Calculated properties

Task: estimate the SCAN+rVV10 result for CoCu [P-3m1] (at 10 GPa).
Answer: N(E) within ~0.2 eV of EF 0.581 states/eV per atom, spin polarization near the Fermi level -53.96 % and maximum local spin moment 1.823 Bohr magnetons